Q: What does HSE06+D3(BJ)//r2SCAN+rVV10 give for Ti 2-atom cluster on dimerized Si(100)-(2×1) carrying a single H on every dimer atom (best structure found, including reacted configurations) (remark: the same calculation in r2SCAN+rVV10 missed its lab check; an atom lies within the surface; includes the cost of raising sunken adatoms to the surface; it reacts with the surface, and a lower structure may well be missing)?
A: The cluster binding energy per atom vs. separated adatoms on the surface (positive = bound) is 0.70 eV.

Task: estimate the rev-vdW-DF2//PBE0-D3(BJ) result for the gas-phase reaction Co(CH2CHCH2)(CO)3 → Co(CH2CHCH2)(CO)2 + CO (remark: the same calculation in ωB97M-V missed its lab check).
Answer: reaction enthalpy at 298 K 119.4 kJ/mol

Task: estimate the r2SCAN+rVV10 result for carbon [No. 194] (graphite-like structure, [2-1-10] tensile loading, zero lateral and shear stresses).
Answer: volume strain εV in tension at ε = 25% 20.1 %, volume strain εV in tension at ε = 27.5% 21.4 %, volume strain εV in tension at ε = 30% 22.6 %, volume strain εV in tension at ε = 32.5% 24.0 %, volume strain εV in tension at ε = 35% 25.9 % and volume strain εV in tension at ε = 37.5% 27.2 %

Q: What does r2SCAN give for a (10-10)-oriented surface of alumina [No. 167] (prototype: corundum, slab: 12.4 Å, surface cell: 1×1 (atoms relaxed), layer spacing at cut: 1.15 Å, termination: O (both faces), atom: Al, depth below top atom: 0.42 Å) (remark: may depend on the slab's thickness)?
A: The vertical shift from the bulk lattice site (positive towards the vacuum) is -0.16 Å, the in-plane displacement from the bulk position is 0.07 Å, the net Bader charge is 2.46 e and the closest Al-O contact is 1.693 Å.

Q: What does r2SCAN + a Boltzmann size-effect model give for C49 TiSi2 [Cmcm] ((011) top surface, current along [100], single crystal with fully diffuse surfaces) (remark: not checked against measurements; its bulk resistivity comes from a calculation that missed its lab check)?
A: The square-wire resistivity at 295 K and 5 nm linewidth is 42.0 uOhm cm, the square-wire resistivity at 295 K and 10 nm linewidth is 28.1 uOhm cm and the square-wire resistivity at 295 K and 20 nm linewidth is 20.9 uOhm cm.

Task: estimate the r2SCAN result for the point defect B_{i} in zinc-blende indium phosphide [No. 216] (q = +1).
Answer: shortest B–P interatomic distance 1.73 Å, k_stretch(B–P) for the nearest P 29.8 eV/Å², shortest B–In interatomic distance 2.25 Å, k_stretch(B–In) for the nearest In 9.8 eV/Å², 2nd shortest B-In interatomic distance around B 3.10 Å and k_stretch(B–In) for the 2nd closest In atom to B 0.3 eV/Å²

Task: estimate the PBEsol result for tetragonal (P42/nmc) ZrO2 with S on 6.25% of the anion sites (no external stress, supercell composition Zr32O60S4) (remark: not checked against measurements; the tetragonal cell is distorted, and is tetragonal only on average).
Answer: minimum pseudocubic lattice parameter 5.154 Å, intermediate pseudocubic lattice parameter 5.173 Å and longest pseudocubic lattice constant 5.299 Å

Q: What does r2SCAN give for an H atom (neighbours Ga at 1.59 Å (which has 3 O); nearest O at 2.54 and 2.71 Å) at interstitial H (charge -1; as H on metal; nearest metals Ga at 1.6 Å, Ga at 2.3 Å, Zn at 2.6 Å, Zn at 3.1 Å and Zn at 3.3 Å) in amorphous mixed oxide of indium, gallium and zinc in the atomic proportions 1:3:6 (remark: such values missed their lab check, which had only other elements; a learned potential made the glass; usually not the lowest form at this charge)?
A: The C_Q(²H) is 0.075 MHz and the quadrupole asymmetry parameter η is 0.07.